Computed values

Q: What does HSE06 on r2SCAN geometries give for Ti-substituted ZnO (P63mc, Zn-site dopant fraction 6.25%, dopant concentration 2.6×10²¹ cm⁻³) (periodic array of neutral dopants, at the undoped r2SCAN lattice, site symmetry m, no spin-orbit coupling) (remark: not checked against measurements; another form is close in energy, and other methods may prefer it)?
A: The calculated ε̄_d(maj) − E<sub>V</sub> of the in-gap Ti d level, majority spin is 2.27 eV, the calculated bottom of the Ti d level in the majority-spin channel within the bandgap, relative to the valence band maximum is 2.23 eV, the calculated upper edge of the majority-spin titanium d level in the band gap above the valence-band maximum is 2.33 eV, the occupancy of the majority-spin in-gap Ti d level is 100 % and the localisation on the Ti atom of the majority-spin in-gap Ti d band is 84 %.